First-principles data

Crystal; Space group; Case; Functional; Remark; Result; experiment
CSi5; Imm2, #44; (100) slab, 5.3 Å film; DFT-PBE; -; E_vac − EF 5.10 eV; -
MoN2Ti; P-3m1, #164; (10-10) slab, 4.9 Å film; r²SCAN+SOC; -; E_vac − EF 4.32 eV; -
BaSrBi4O8; -; sheet; rSCAN; doubtful; IP 5.13 eV; -
N3Sc2Y; Immm, #71; (010) slab, 9.4 Å film; DFT-PBE; -; "average nearest-neighbor distance ⟨dNN⟩ 2.234 Å; extent of the slab's atomic coordinates along the surface normal 7.093 Å; shortest interatomic distance 2.193 Å"; -
Cd3HgSe4; P3m1; Ga substituting for Cd (site 1 of 3), 1 in 12; PET-MAD-S 1.6 (machine-learned potential); -; substitution energy E_sub 0.28 eV; -
LiNaS2; P3m1, #156; -; revPBE; -; formation energy -0.88 eV/atom; -
CaF2-type Al2Pt; -; (110) slab, 12.5 Å film; rev-vdW-DF2; -; E_vac − EF 4.73 eV; -
MgO; -; (10-10) film, about 12 Å thick; DFT-PBEsol; -; IP 5.28 eV; -
Te; P3121, #152; (0001) slab, 8.0 Å film; r²SCAN+D3(BJ); doubtful: it includes the strain energy of another functional's geometry; surface formation energy 0.69 J m⁻²; -
AsCoMn; Pmm2, #25; (100) slab, 12.4 Å film; DFT (LDA); -; "D(E) averaged from about 0.2 eV below to about 0.2 eV above EF 0.880 states/eV per atom; spin polarization ratio near the Fermi energy -23.76 %; highest spin magnetic moment among all atomic sites 3.495 μ_B"; -
CuSe; Pmmn, #59; two-dimensional crystal, 1 layer; PBE+D3; -; D(E) averaged from about 0.2 eV below to about 0.2 eV above EF 0.390 states/eV per atom; -
Cd2STe; P-4m2, #115; -; DFT-PBEsol; -; cell volume per atom 29.2 Å³ per atom; -
Si3Ge2Sn; P3m1; (11-20) surface, 4.1 Å film, hydrogen-capped; DFT-PBE; -; electron affinity 3.00 eV; -
HgS; P63mc; (10-10) surface, 7.2 Å film; revTPSS; -; IP 5.11 eV; HgS (phase not stated): ionisation energy 5.9 eV (photoelectric threshold)
CNTaTi; R3m, #160; neutral vacancy on the titanium sublattice, 28-atom cell; DFT (r2SCAN); -; "mean outward relaxation of the nearest neighbours around the defect 0.075 Å; maximum host-atom displacement 0.145 Å"; -
GaAl2Sb3; P3m1; (11-20) surface, 6.6 Å film; hybrid DFT (HSE06); -; IP 5.23 eV; -